When V12Mo2SiGe (Fm-3) is calculated with LDA (remark: doubtful: it includes the strain energy of another functional's geometry), the ΔE$_{mix}$ vs. Pm-3 V$_6$MoSi and Pm-3 V$_6$MoGe is -0.473 meV/atom.